{"compound": "the reaction CH3CO* + O* → CH2CO* + OH* on Ru(10-15)", "method": "rev-vdW-DF2", "C-H distance in the transition state (breaking bond) [Å]": 1.45, "H-O distance in the transition state (forming bond) [Å]": 1.31, "magnitude of the transition state's imaginary frequency (rigid slab) [cm-1]": 1592, "net Bader charge on the adsorbate in the transition state [e]": -1.52, "zero-point correction to the forward barrier [eV]": -0.17}